At the r²SCAN on HSE06 geometries level, C on B's site next to a vacancy of N in h-BN (P63/mmc) (at the measured lattice, charge -1, spin 1/2, about C1 symmetry, nucleus: B with 3 N at 1.46 to 1.56 Å, 3.03 Å from the atom with the most spin) (remark: this charge is never the stable one) shows a ¹¹B quadrupolar coupling constant CQ of 3.19 MHz and a net unpaired spin inside the atomic Voronoi polyhedron of 0.020 electrons.